Formula; Space group; System; Method; Volume per atom [Å³/atom]
WNbTa4; C2/m; (010) plane strained biaxially by +0.8%; HSE; 17.8